compound & space group & method & result \\
\hline
tetragonal Ba₃SiO₅ (tribarium silicate) & No. 140 & RS-DDH & computed band gap 5.86 eV \\
monoclinic C₄Se₆ & No. 14 & rVV10 & onset of strong absorption (10 per μm) 1.508 eV; reflectance at 589 nm 31.77 %; refractive index at 589 nm 2.938; extinction coefficient at 589 nm 1.311; refractive index at 193 nm 2.101; extinction coefficient at 193 nm 1.147 \\